Simulation summary

HSE06 hybrid DFT gives CuIn2AlO5 (P-6m2, no. 187) a calculated band gap of 1.97 eV.

DFT (PBEsol) predicts that SrPbZnWO6 (I-4, no. 82) has a magnetic moment of 0.00 μB/atom.